1. Bi impurity at the bcc-Mo Σ13(510)[001] STGB, one impurity atom per 0.76 nm²: DFT (r2SCAN) (remark: not checked against measurements) surface segregation energy from a substitutional site in bulk Mo, solute left at its as-cleaved site (negative if bound) -4.55 eV